formula & symmetry & system & functional & remark & isotropic ⁶⁹Ga hyperfine coupling a [MHz] & axial ⁶⁹Ga hyperfine coupling b (A∥ = a + 2b) [MHz] \\
\hline
hexagonal GaN & - & substitutional platinum on the gallium site (Pt$_{Ga}$), charge 0, spin 3/2, about C3v symmetry, nucleus: Ga with 4 N at 1.94 to 1.95 Å, 6.38 Å from the atom with the most spin, mean of 6 alike & DD-PBE0 on HSE06 geometries & the isotropic part lacks core polarization & 1.54 & 0.22 \\
InGaZnO$_{4}$ & P2/m & vacancy–hafnium defect pair (V$_{In}$–Hf$_{In}$), Ga and Zn ordered in rows, charge -1, spin 1/2, on the In site with 6 O at a mean 2.19 Å and the In site with 6 O at a mean 2.19 Å, about C1 symmetry, nucleus: Ga with 5 O at 1.87 to 2.17 Å, 4.8 Å from the atom with the most spin & HSE & the isotropic part lacks core polarization & -3.13 & 0.21 \\